DFT results

pristine Ru(0001), reaction HfCl4 → HfCl3* + Cl* at a full inhibitor layer of 1-octanethiol (bound by OctSH → C8H17S* + ½ H2; 5.7 per nm²), A = 1.57 nm², P = 10 Pa / transition-state theory on rev-vdW-DF2//r²SCAN+rVV10 (remark: not checked against measurements; from a constrained structure, not a true saddle; the final products' energy is unknown; the top may be a constrained point on the way into the layer; with estimated vibrations) / log₁₀ of the net reaction rate per surface site (s⁻¹) at 150 °C, side reactions ignored: -39.3 / log₁₀ of the net reaction rate per surface site (s⁻¹) at 250 °C, side reactions ignored: -31.9 / log₁₀ of the net reaction rate per surface site (s⁻¹) at 350 °C, side reactions ignored: -26.8
pristine W(110), H2O adsorbed on a full inhibitor layer of butanoic acid (bound by nPrCOOH → C4H7O* + O* + ½ H2; 4.0 per nm²), slab cell with a surface area of 1.48 nm² / r²SCAN+rVV10 / minimum O(molecule)–W(surface) distance: 2.43 Å / minimum H(molecule)–O(surface) distance: 1.91 Å / net Bader charge of the adsorbed molecule: 0.04 e
amorphous HfO₂ with 6.7×10¹⁴ OH/cm², reaction O-H* + Hf(MeCp)2Me2 → O-Hf(MeCp)2Me* + CH4 (Hf(MeCp)2Me2 = dimethylbis(methylcyclopentadienyl)hafnium) at a full inhibitor layer of acetylacetone (enol) (bound by Hacac + OH* → C5H7O2* + H2O; 3.3 per nm²), less one molecule per cell,, A = 1.19 nm², P = 10 Pa / transition-state theory on optB88-vdW//r²SCAN+rVV10 (remark: not checked against measurements; a surface atom is drawn up, over an unknown barrier; an unconfirmed saddle; one patch of a glass that a learned potential made; with estimated vibrations) / log₁₀ of the net reaction rate per surface site (s⁻¹) at 150 °C, side reactions ignored: -12.0 / log₁₀ of the net reaction rate per surface site (s⁻¹) at 250 °C, side reactions ignored: -10.4 / log₁₀ of the net reaction rate per surface site (s⁻¹) at 350 °C, side reactions ignored: -9.2
bare TiN(100) surface, tricarbonyl(trimethylenemethane)ruthenium adsorbed on a full inhibitor layer of diethyl disulfide (bound by Et2S2 → 2 C2H5S*; 2.8 per nm²), less one molecule per cell,, slab cell with a surface area of 1.78 nm² / transition-state theory on rev-vdW-DF2//r²SCAN+rVV10 (remark: not checked against measurements; with estimated vibrations) / E_a(molecular desorption, 250 °C) in the Arrhenius rate law: 0.59 eV / log10(k_des/s⁻¹) for molecular desorption at 150 °C: 10.4 / log10(k_des/s⁻¹) for molecular desorption at 250 °C: 11.8 / log10(k_des/s⁻¹) for molecular desorption at 350 °C: 12.7
methylated a-SiO₂ representing SiOCH, with surface densities of 2.8 nm⁻² for Si-CH₃ and 1.4 nm⁻² for OH, reaction O-H* + TiI4 → O-TiI3* + HI at a full inhibitor layer of (dimethylamino)trimethylsilane (bound by SiMe3(NMe2) + H* → SiC3H9* + C2H7N; 0.7 per nm²), slab cell with a surface area of 1.45 nm² / r²SCAN+rVV10 (remark: one patch of a glass that a learned potential made; the slab may have a lower form) / Bader charge on the reacting O atom in the transition state: -1.41 e / Bader charge on the reacting H atom in the transition state: 0.35 e / Bader charge on the reacting Ti atom in the transition state: 1.82 e / Bader charge on the reacting I atom in the transition state: -0.36 e
amorphous Si₃N₄ with 4.3 × 10¹⁴ F/cm² and 4.3 × 10¹⁴ NH/cm², reaction Ru(PhEt)(Et-chd) → Ru(PhEt)* + Et-chd (Ru(PhEt)(Et-chd) = (1-ethyl-1,4-cyclohexadiene)(ethylbenzene)ruthenium), A = 1.16 nm², P = 10 Pa / transition-state theory on optB88-vdW//r²SCAN+rVV10 (remark: r2SCAN+rVV10 missed its lab check on sticking probabilities; a higher saddle may lie on the way; a lower path may exist; an approximate top, which may be no true saddle; crowded by its periodic images; its edge-sharing tetrahedra may be unusually reactive; one patch of a glass that a learned potential made; the slab has a lower form) / log₁₀ of the net reaction rate per surface site (s⁻¹) at 150 °C, side reactions ignored: -10.6 / log₁₀ of the net reaction rate per surface site (s⁻¹) at 250 °C, side reactions ignored: -8.6 / log₁₀ of the net reaction rate per surface site (s⁻¹) at 350 °C, side reactions ignored: -7.3 / log₁₀ of the net reaction rate per surface site (s⁻¹) at 450 °C, side reactions ignored: -6.4
Si₀.₅Ge₀.₅(100) surface with each dimer's Si bearing OH and its Ge bearing H, on alternate sides of the dimer row, reaction Ru(tmm)(CO)3 → Ru(tmm)(CO)2* + CO (Ru(tmm)(CO)3 = tricarbonyl(trimethylenemethane)ruthenium), slab cell with a surface area of 1.22 nm² / HSE06-D3(BJ)//r²SCAN+rVV10 (remark: not checked against measurements; one random arrangement of the alloy) / reaction energy from the separated reactants to the adsorbed products: 0.52 eV / net reaction energy with reactants and products at infinite separation: 0.83 eV / reaction energy for desorption of the gaseous product: 0.31 eV
bare Pt(111), reaction Hf(NMe2)4 → C8H23HfN4* + H* (by C-H scission; Hf(NMe2)4 = tetrakis(dimethylamido)hafnium) at a full inhibitor layer of pyridine (bound by pyridine → C5H4N* + ½ H2; 4.2 per nm²), less one molecule per cell,, 1.67 nm² cell / r²SCAN+rVV10 / Bader charge on the reacting Pt atom in the transition state: 0.00 e / Bader charge on the reacting C atom in the transition state: 0.43 e / Bader charge on the reacting H atom in the transition state: 0.03 e